| Compound | Space group | Case | Functional | Remark | Result |
|---|---|---|---|---|---|
| MnHgTe2 | R-3m, #166 | (11-20) surface, 5.7 Å film | HSEsol | - | magnetic moment per atom 0.89 μ_B/atom |
| LaPdSn2 | Cmcm | (001) surface, 4.6 Å film | optB88-vdW | doubtful: it includes the strain energy of another functional's geometry | surface energy γ 0.83 J m-2 |
| NaCrSe2 | R3m, #160 | - | DFT (PBEsol) | - | electron effective mass m* 0.35 m₀ |
| LuAu4 | I4/m, #87 | (100) surface, 9.9 Å film | DFT (PBEsol) | - | surface energy γ 1.57 J m-2 |
| Ba4CuZn | P4/mmm, #123 | (110) surface, 11.3 Å film | DFT (r2SCAN) | - | electronic density of states near the Fermi level (within about 0.2 eV) 1.019 states/eV per atom |
| VTa2NbC4 | R-3m, #166 | (11-20) surface, 4.6 Å film | hybrid DFT (HSE06) | - | calculated band gap 0.00 eV |
| Ti4VGa3 | I4/mcm, #140 | - | DFT (r2SCAN) | doubtful | lattice parameter along the a axis 10.04 Å; unit-cell parameter c 5.003 Å; density ρ 5.949 g/cm³; average nearest-neighbor distance 2.605 Å; min. internuclear distance 2.501 Å |
| CdZn4SeTe4 | R3m | - | TM | - | electron effective mass m* 0.11 m₀ |
| WSi2C3 | Imm2, #44 | - | EV93 | - | electronic density of states near the Fermi level (within about 0.2 eV) 0.427 states/eV per atom |
| Ta3Nb4C7 | R-3m, #166 | P replacing C (P_C) (site 2 of 4), 4.76% P | r2SCAN+SOC | - | electronic density of states near the Fermi level (within about 0.4 eV) 0.333 states/eV per atom |
| YPtSi2 | P21/m, #11 | neutral Si monovacancy (V_Si) (4-fold site), 32-atom cell | SCAN+rVV10 | - | electronic density of states near the Fermi level (within about 0.4 eV) 0.365 states/eV per atom |
| SrMg4AgZn2 | R-3m, #166 | neutral Zn self-interstitial (Zn_i), 32-atom cell, from the pure elements | DFT-LDA | doubtful: it includes the strain energy of another functional's geometry | energy of formation -0.65 eV |
| YZr2Zn9 | C2/m, #12 | Sc replacing Zr (Sc_Zr), 1 in 6 | DFT (r2SCAN) | - | substitution energy -0.08 eV |
| Pt5SnSb | P4/mmm, #123 | Bi replacing Sb (Bi_Sb), 1 in 4 | LAK | - | electronic density of states near the Fermi level (within about 0.4 eV) 0.361 states/eV per atom |
| langasite-type Ca3Al3Si2TaO14 | - | neutral Ca monovacancy (V_Ca), 46-atom cell, from the pure elements | AM05 | doubtful: it includes the strain energy of another functional's geometry | energy of formation 10.40 eV |
| Sc6In2N | Fm-3m, #225 | neutral Kr in an interstitial position (Kr_i), 36-atom cell, from the pure elements | hybrid DFT (HSE06) | doubtful: it includes the strain energy of another functional's geometry | energy of formation 6.35 eV |
| TlO3Cl | R3m | neutral Tl vacancy, 35-atom cell, from the pure elements | DFT-LDA | doubtful: it includes the strain energy of another functional's geometry | energy of formation 3.13 eV |
| ScTaS4 | P2/m, #10 | two-dimensional structure, 1 layer | vdW-DF | - | calculated band gap 0.28 eV |
| La3Ni4Ga2 | C2/m, #12 | Al replacing Ga (Al_Ga), 1 in 6 | MGGAC | - | electronic density of states near the Fermi level (within about 0.4 eV) 0.769 states/eV per atom |
| PbSn4SeTe4 | I4/mmm, #139 | (100) surface, 4.4 Å film | hybrid DFT (HSE06) | - | calculated band gap 1.52 eV |
| Pd2Si | P31m | Na substituting for Si (site 2 of 2), 1 in 9 | DFT (PBEsol) | - | electronic density of states near the Fermi level (within about 0.4 eV) 0.300 states/eV per atom |
| Ta3Si5C8 | P3m1, #156 | - | r2SCAN-L | doubtful: it includes the strain energy of another functional's geometry | E_f -0.03 eV per atom |
| HfO2 | Pbcn, #60 | (100) surface, 9.8 Å film | DFT (PBEsol) | - | ionization potential (IP) 7.40 eV |
| V2MoFe | Fm-3m, #225 | Ru replacing Fe (Ru_Fe), 1 in 8 | optB86b-vdW | doubtful: it includes the strain energy of another functional's geometry | substitution energy -0.31 eV |
| L12 PtNi3 | Pm-3m | Pd substituting for Ni, 1 in 24 | r2SCAN+rVV10 | - | electronic density of states near the Fermi level (within about 0.4 eV) 1.129 states/eV per atom; spin polarisation in the vicinity of the Fermi level -71.45 %; net spin magnetization integrated over the cell 23.03 μ_B; maximum spin magnetic moment on a single atom 0.927 μ_B |
| beta-GaSe | - | Bi replacing Se (Bi_Se), 1 in 16 | r2SCAN+D3(BJ) | - | lattice parameter along the a axis 3.771 Å; unit-cell parameter c 16.24 Å; average distance from the impurity site to the 3 nearest atoms 2.702 Å; per-atom volume change ΔV/V0 1.655 % |
| Sr6Te3S2Se | C2, #5 | - | HSE12s | doubtful: it includes the strain energy of another functional's geometry | enthalpy of mixing ΔH_mix from the C2/m end members Sr6S5Se and Sr6Te5Se 38.64 meV atom⁻¹ |
| Hf6Sb2As | - | (10-10) film, about 13 Å thick (on the ordered crystal's own axes), with Nb for the outermost Hf | DFT (PBEsol) | - | average nearest-neighbor distance 2.761 Å; separation of the outermost nuclei along the surface normal 10.98 Å; dNN between a substituted site and the rest of the film 2.630 Å |
| trirutile-type NiTa2O6 | - | Ca replacing Ta (Ca_Ta), 1 in 8 | hybrid DFT (HSE06) | doubtful | calculated max. energy gap near EF 0.925 eV; calculated HOMO-LUMO energy gap ΔEHL 0.411 eV |
| ordered ScPtGa1.5Al0.5 | Cm, #8 | - | DFT (PBEsol) | - | mean atomic volume 16.7 A^3/atom |
| Al7P3As4 | P1 | neutral Al vacancy (site 6 of 7), 28-atom cell | PBEsol+SOC | doubtful: the moment doesn't fit the electron count, so bands are partly filled on this k-mesh | net spin magnetization integrated over the cell 1.341 μ_B; maximum spin magnetic moment on a single atom 0.225 μ_B; highest atom-resolved orbital moment mL in absolute value 0.004 μ_B |
| Fe2PdNi6 | - | (001) surface slab, about 7 Å thick (on the ordered crystal's own axes), with Mn for the outermost Ni | hybrid DFT (HSE06) | doubtful: the cells may be in different spin or electronic states, so their differences needn't come from the stated change | work function 3.70 eV |